Simulation summary

crystal; symmetry; method; volume [Å³ per atom]
Be2Co; Cmmm; r2SCAN; 8
Au3Li5NaSn3; P3m1; r²SCAN+rVV10; 18